| formula | symmetry | case | functional | remark | result | measured |
|---|---|---|---|---|---|---|
| As4GaIn5Sb2 | Pmm2 | substitutional tin on the indium site (Sn_{In}) (site 1 of 5), 1/10 substitution | HSE06 | doubtful | substitutional energy 1.10 eV | - |
| 6H-zinc(II) sulfide | P6_3mc | - | HSE06 | - | a 3.835 angstrom; c 18.81 angstrom | a = 3.82, c = 18.71 Å (6H) |
| Fe2Pd9Bi | P4/mmm | Ag substituting for Pd (site 4 of 4), 1 in 18 | rMS-RPBEl | doubtful: it includes the strain energy of another functional's geometry | substitutional energy 0.45 eV | - |
| V4C3 | R-3m | (10-11) surface, 10.0 Å film | r2SCAN+D3(BJ)-ATM | - | surface formation energy 3.89 J m-2 | - |